Calculated properties

At the HSE06 at r2SCAN's lattice level, a B_Si center in alpha-quartz SiO2 (P3221, No. 154) (C2 geometry, q = -1) shows an average distance between the defect B atom and 4 neighboring O atoms of 1.466 Å.